Computed values

Q: What does PBE give for the Al2NP (11-20) surface in P3m1 (d_slab = 3.5 Å) (remark: doubtful: it includes the strain energy of another functional's geometry)?
A: The surface energy per unit area is 0.4 J/m².

Task: estimate the PBEsol result for the In2ScYN4 (0 1 0) surface in C2/m (d_slab = 5.0 Å).
Answer: surface energy per unit area 2.3 J/m²

Task: estimate the PET-MAD-S 1.6 (machine-learned potential) result for the SnGaTe2 (1 1 0) surface in P4/mmm (d_slab = 9.1 Å).
Answer: surface energy per unit area 0.3 J/m²

Q: What does PBE give for the tetragonal diplatinum silicide (1 0 0) surface (d_slab = 9.8 Å) (remark: doubtful: it includes the strain energy of another functional's geometry)?
A: The surface energy per unit area is 1.6 J/m².

Q: What does PBEsol give for the (010) surface of α-Bi2O3 in P21/c (16.2 Å film)?
A: The surface energy per unit area is 0.4 J/m².

Task: estimate the MACE-MPA-0 (machine-learned potential) result for the NiZrSi2 (0 1 0) surface in Pmn21 (d_slab = 17.2 Å).
Answer: surface energy per unit area 2.0 J/m²

Task: estimate the LDA result for the A7 antimony (10-11) surface (d_slab = 3.6 Å).
Answer: surface energy per unit area 0.4 J/m²

Task: estimate the PBE result for the (010) surface of RuAl2N3 in Pmmn (4.2 Å film) (remark: doubtful: it includes the strain energy of another functional's geometry).
Answer: surface energy per unit area 1.1 J/m²

Q: What does r²SCAN give for the Al4CuPt (11-20) surface in R-3m (d_slab = 6.2 Å)?
A: The surface energy per unit area is 1.5 J/m².

Task: estimate the EAM (force field) result for the (0001) surface of hcp Ag in P63/mmc (16.4 Å film).
Answer: surface energy per unit area 0.9 J/m²
In experiments on Ag (Fm-3m), the mean surface energy is 1.1 J/m².

Task: estimate the r²SCAN result for the NbMnC2 (10-10) surface in P63/mmc (d_slab = 7.3 Å) (remark: doubtful: it includes the strain energy of another functional's geometry).
Answer: surface energy per unit area 2.0 J/m²

Q: What does SevenNet-0 (machine-learned potential) give for the SrRbCO3F (11-20) surface in P-6m2 (d_slab = 13.2 Å)?
A: The surface energy per unit area is 0.4 J/m².

Task: estimate the SevenNet-0 (machine-learned potential) result for the Pb2Mg2Ba (1 0 0) surface in P4/nmm (d_slab = 9.9 Å).
Answer: surface energy per unit area 0.4 J/m²

Task: estimate the PBE+rVV10L result for the (110) surface of NaLaO2 in I41/amd (5.1 Å film) (remark: doubtful: it includes the strain energy of another functional's geometry).
Answer: surface energy per unit area 1.4 J/m²

Q: What does PBE give for the Al3NPAs (11-20) surface in P3m1 (d_slab = 5.5 Å) (remark: doubtful: it includes the strain energy of another functional's geometry)?
A: The surface energy per unit area is 0.6 J/m².

Task: estimate the PBEsol result for the (001) surface of Co3Pd2 in C2/m (8.2 Å film).
Answer: surface energy per unit area 2.3 J/m²

Task: estimate the LDA result for the (100) surface of Tl2PbSnTe4 in C2/m (7.4 Å film) (remark: doubtful: it includes the strain energy of another functional's geometry).
Answer: surface energy per unit area 0.4 J/m²

Task: estimate the PBEsol result for the (11-20) surface of PtAu in P-6m2 (12.5 Å film).
Answer: surface energy per unit area 1.6 J/m²

Q: What does MACE-MPA-0 (machine-learned potential) give for the In5AlN6 (10-10) surface in P31m (d_slab = 10.5 Å)?
A: The surface energy per unit area is 1.3 J/m².

Q: What does PBEsol give for the cadmium oxide (0 0 1) surface in Fm-3m (d_slab = 11.8 Å)?
A: The surface energy per unit area is 0.7 J/m².
When CdO (Fm-3m) is measured, the mean surface energy is 0.5 J/m² (rough surface enthalpy from heat of dissolution of powder, heat of solution calorimetry).

Task: estimate the PET-OMAD-S (machine-learned potential) result for the ScYN2 (1 1 0) surface in P4/mmm (d_slab = 4.7 Å).
Answer: surface energy per unit area 1.0 J/m²

Task: estimate the AM05 result for the CaSr (1 1 0) surface in P4/mmm (d_slab = 14.4 Å).
Answer: surface energy per unit area 0.4 J/m²

Q: What does PBE+D3 give for the rock-salt rubidium fluoride (0 0 1) surface in Fm-3m (d_slab = 17.2 Å) (remark: doubtful: it includes the strain energy of another functional's geometry)?
A: The surface energy per unit area is 0.3 J/m².

Task: estimate the r²SCAN result for the CuCo (11-20) surface in P-6m2 (d_slab = 6.1 Å) (remark: doubtful: it includes the strain energy of another functional's geometry).
Answer: surface energy per unit area 2.1 J/m²

Task: estimate the r²SCAN result for the mercuric sulfate (1 0 0) surface in Pmn21 (d_slab = 13.1 Å).
Answer: surface energy per unit area 0.4 J/m²

Q: What does MACE-MPA-0 (machine-learned potential) give for the Zr2HfN3 (0 1 0) surface in C2/m (d_slab = 9.6 Å)?
A: The surface energy per unit area is 2.5 J/m².

Q: What does PBE+D3(BJ) give for the BiSrSbO6 (11-20) surface in P312 (d_slab = 5.4 Å) (remark: doubtful: it includes the strain energy of another functional's geometry)?
A: The surface energy per unit area is 1.2 J/m².

Q: What does r²SCAN give for the (10-11) surface of LiFe6Ge4 in R-3m (8.4 Å film) (remark: not the ground state; doubtful: it includes the strain energy of another functional's geometry)?
A: The surface energy per unit area is 1.6 J/m².

Q: What does SevenNet-l3i5 (machine-learned potential) give for the Ni2Pt (10-11) surface in P-3m1 (d_slab = 10.7 Å)?
A: The surface energy per unit area is 2.1 J/m².

Task: estimate the PW91 result for the (0001) face of corundum (alumina) (d_slab = 8.8 Å) (remark: doubtful: it includes the strain energy of another functional's geometry).
Answer: surface energy per unit area 1.6 J/m²
Measurements on Al2O3 (R-3c) find a mean surface energy of 1 J/m² (from equilibrium with liquid nickel, sessile drop).

Task: estimate the PET-OMat-S (machine-learned potential) result for the trigonal strontium digermanide (11-20) surface (d_slab = 8.2 Å).
Answer: surface energy per unit area 0.6 J/m²

Q: What does PBE+D3 give for the (010) surface of GaAlP2 in Pmc21 (13.3 Å film) (remark: doubtful: it includes the strain energy of another functional's geometry)?
A: The surface energy per unit area is 1.0 J/m².